Crystal; Space group; System; Functional; Remark; Result; measured
tetragonal ordered HgS0.5Se0.5; #141; -; r²SCAN; -; electronic DOS in a window of about ±0.2 eV centered on the Fermi energy 0.466 states/eV per atom; -
orthorhombic CMn2; #58; -; v2-sregTM; -; "electronic DOS in a window of about ±0.2 eV centered on the Fermi energy 0.805 states/eV per atom; DOS spin polarization near EF 28.00 %; maximum local spin moment 2.020 μB"; -
Rh2Pd3; R-3m; at 4 GPa; WC; -; electronic DOS in a window of about ±0.2 eV centered on the Fermi energy 1.720 states/eV per atom; -
tetragonal CoSn4; #125; -0.5% (001) biaxial strain; HISS; -; "electronic DOS in a window of about ±0.2 eV centered on the Fermi energy 0.283 states/eV per atom; strain energy Es 0.035 meV atom⁻¹; ⟨σ∥⟩ (tension positive) -0.637 GPa"; -
tetragonal Ag2As2Ba; #139; -0.8% axial strain in the [001] direction; optB88-vdW; -; "electronic DOS in a window of about ±0.2 eV centered on the Fermi energy 0.393 states/eV per atom; strain energy Es 0.179 meV atom⁻¹; σ_uniaxial (tensile > 0) -0.347 GPa"; -
cubic MnNb6Tl; #200; -; LDA; -; electronic DOS in a window of about ±0.2 eV centered on the Fermi energy 0.717 states/eV per atom; -
tetragonal Au2Cd2La; #139; -; HSE; -; "electronic DOS in a window of about ±0.2 eV centered on the Fermi energy 0.455 states/eV per atom; G_VRH 25.61 GPa; E_Hill 69.22 GPa; C11 97.44 GPa; C12 70.70 GPa; C13 58.75 GPa"; -
orthorhombic Cu2TaW3; #65; -; optPBE-vdW; -; electronic DOS in a window of about ±0.2 eV centered on the Fermi energy 0.699 states/eV per atom; -
Ca2Au5Al2; P4/mmm; +0.5% biaxial strain in the (100) plane; BLYP; doubtful; electronic DOS in a window of about ±0.2 eV centered on the Fermi energy 0.486 states/eV per atom; -
FePd; R-3m; -; GGA-PBEsol; -; "electronic DOS in a window of about ±0.2 eV centered on the Fermi energy 0.885 states/eV per atom; Fermi-surface average of vF 3.731 10⁵ m/s; DOS spin polarization near EF -68.80 %; maximum local spin moment 2.909 μB; energy per atom referenced to the CsCl-type structure -60.45 meV atom⁻¹"; FePd (CuAu type, P4/mmm): ordered moment = 2.9 μB (for Fe, ordered state)
LaCoPb; P4/nmm; -; WC; -; "electronic DOS in a window of about ±0.2 eV centered on the Fermi energy 0.981 states/eV per atom; DOS spin polarization near EF -10.01 %; maximum local spin moment 0.884 μB"; -
orthorhombic MgPd4Ti; #65; -; HSE; -; electronic DOS in a window of about ±0.2 eV centered on the Fermi energy 0.435 states/eV per atom; -